First-principles data

Calculations on Ba2SiAs2 in P21/c with r2SCAN+rVV10 yield a dE_g/dP of -14.4 meV/GPa, a theoretical volume deformation potential of the band gap aV of 0.58 eV, a theoretical V(∂Eg^dir/∂V) of 0.36 eV and a bulk modulus B of 40.2 GPa.

Calculations on C3H5CdCl3N2 in C2/c with r2SCAN+rVV10 yield a H 1s PDOS per atom integrated over occupied states of 0.6, a VBM-referenced center of mass of the occupied H 1s partial DOS of -7.08 eV, a Cl 3p PDOS per atom integrated over occupied states of 5.7 and a VBM-referenced center of mass of the occupied Cl 3p partial DOS of -1.25 eV.

With DFT-r2SCAN, we obtain for Sr3Al in P4/mmm a V/N of 43 Å³/atom.

With r2SCAN+rVV10, we obtain for Ra4SnI4 in C2/m an average Bader charge of Ra of 1.38 e, an average Bader charge of Sn of -2.19 e and an average Bader charge of I of -0.83 e.

Calculations on Ta3AsSe3 in P63/m with DFT-r2SCAN yield a Ta 5d projected DOS at the Fermi level (states/eV per Ta atom) of 0.64, an As 4s projected DOS at the Fermi level (states/eV per As atom) of 0.004, an As 4p projected DOS at the Fermi level (states/eV per As atom) of 0.14 and a Se 4p projected DOS at the Fermi level (states/eV per Se atom) of 0.10.

Calculations on Sc5Sn in Cmmm with DFT-r2SCAN yield a ħω_p of 2.06 eV, a r.m.s. Fermi speed of 2.28 ×10⁵ m/s, a λ × ρ0 of 29.4 ×10⁻¹⁶ Ω m², a lowest free-carrier plasma energy of 1.84 eV, a Drude plasma energy (maximum over directions) of 2.27 eV and a product of resistivity and electron mean free path along the most favourable axis of 24.6 ×10⁻¹⁶ Ω m².

Calculations on LaNi5Si2 in Immm with DFT-r2SCAN yield a real permittivity ε′ at 633 nm of -6.8 and an imaginary part of the dielectric function at 633 nm of 18.

With DFT-r2SCAN, we obtain for Y3Zn4Ge4 in Immm an Y 4d projected DOS at the Fermi level (states/eV per Y atom) of 0.59, a Zn 3d projected DOS at the Fermi level (states/eV per Zn atom) of 0.010, a Ge 4s projected DOS at the Fermi level (states/eV per Ge atom) of 0.009 and a Ge 4p projected DOS at the Fermi level (states/eV per Ge atom) of 0.13.

Calculations on Na2BeSe2 in Ibam with DFT-r2SCAN yield a minimum Be–Se interatomic distance of 2.27 Å and a minimum Na–Se interatomic distance of 2.93 Å.

With DFT-HSE06, we obtain for RaSrO2 in R-3m a theoretical band gap Eg of 3.8 eV.

With r2SCAN+rVV10, we obtain for Cs8I4Cl3F in R-3m a mean Bader atomic volume of cesium of 40.6 Å^3, a mean Bader atomic volume of iodine of 61.8 Å^3, a mean Bader atomic volume of chlorine of 39.4 Å^3 and a mean Bader atomic volume of fluorine of 23.1 Å^3.

With DFT-r2SCAN, we obtain for La3Rh2Pt7 in R-3m a product of resistivity and electron mean free path along the least favourable axis of 34.1 ×10⁻¹⁶ Ω m².